r2SCAN+rVV10 run on CdCN2 (cadmium carbodiimide) in R-3m, no. 166, (10-14) facet finished: semilocal ionization energy = 5.61 eV, depth of the conduction band minimum below the vacuum level in semilocal DFT = 2.86 eV
r2SCAN+rVV10 run on PtGeS in Pca21, no. 29, (100) facet finished: semilocal ionization energy = 5.83 eV, depth of the conduction band minimum below the vacuum level in semilocal DFT = 4.75 eV
r2SCAN+rVV10 run on NdNb2O6F in Imma, no. 74, (110) facet, atoms: as cut (remark: 4f levels left out) finished: semilocal ionization energy = 8.45 eV, depth of the conduction band minimum below the vacuum level in semilocal DFT = 5.48 eV
r2SCAN meta-GGA run on MgZn2O3 in Imm2, no. 44, (010) facet, against: water finished: semilocal ionization energy = 6.38 eV, depth of the conduction band minimum below the vacuum level in semilocal DFT = 4.39 eV
r2SCAN+rVV10 run on Mg4TeSe2S in P-4m2, no. 115, (100) facet, atoms: as cut finished: semilocal ionization energy = 4.83 eV, depth of the conduction band minimum below the vacuum level in semilocal DFT = 2.34 eV
r2SCAN+rVV10 run on Li2CaGeO4 in I-42m, (110) surface finished: semilocal ionization energy = 5.15 eV, depth of the conduction band minimum below the vacuum level in semilocal DFT = 0.12 eV
r2SCAN meta-GGA run on NaCuTe in P4/nmm, no. 129, (001) facet finished: semilocal ionization energy = 2.89 eV, depth of the conduction band minimum below the vacuum level in semilocal DFT = 1.70 eV
r2SCAN meta-GGA run on ZrSnO4 in P2/c, (11-1) surface (remark: about 0.4 eV less on a face of like energy) finished: semilocal ionization energy = 7.67 eV, depth of the conduction band minimum below the vacuum level in semilocal DFT = 3.52 eV
r2SCAN+rVV10 run on CdAlAsSe in Pca21, (010) surface, against: water finished: semilocal ionization energy = 5.44 eV, depth of the conduction band minimum below the vacuum level in semilocal DFT = 3.56 eV
r2SCAN+rVV10 run on Bi5Ta3O15 in Pnc2, no. 30, (100) facet, atoms: as cut (remark: from the mean of two faces 0.8 eV apart) finished: semilocal ionization energy = 3.49 eV, depth of the conduction band minimum below the vacuum level in semilocal DFT = 1.64 eV
r2SCAN+rVV10 run on CuAu-I Ga0.5Al0.5As, (100) facet, against: water finished: semilocal ionization energy = 5.38 eV, depth of the conduction band minimum below the vacuum level in semilocal DFT = 3.90 eV
r2SCAN+rVV10 run on BiS2 (bismuth disulfide) in C2/m, no. 12, (001) facet (remark: from the mean of two unlike faces) finished: semilocal ionization energy = 5.06 eV, depth of the conduction band minimum below the vacuum level in semilocal DFT = 3.80 eV
r2SCAN+rVV10 run on α-calcium difluoride, (111) facet finished: semilocal ionization energy = 8.62 eV, depth of the conduction band minimum below the vacuum level in semilocal DFT = 0.65 eV [experiment: CaF2 (Fm-3m): ionisation energy = 11.96 eV (printed as work function, Fermi energy plus half the gap)]
r2SCAN meta-GGA run on Y2ZrO5 in C2/c, (310) surface finished: semilocal ionization energy = 6.61 eV, depth of the conduction band minimum below the vacuum level in semilocal DFT = 2.74 eV
r2SCAN+rVV10 run on Pb2O3 (dilead trioxide) in P21/c, no. 14, (100) facet finished: semilocal ionization energy = 5.60 eV, depth of the conduction band minimum below the vacuum level in semilocal DFT = 4.18 eV
r2SCAN meta-GGA run on Ba3SrTi4O12 in I4mm, (310) surface (remark: a learned potential puts a cut that couldn't be used 0.13 J/m² lower) finished: semilocal ionization energy = 5.70 eV, depth of the conduction band minimum below the vacuum level in semilocal DFT = 3.45 eV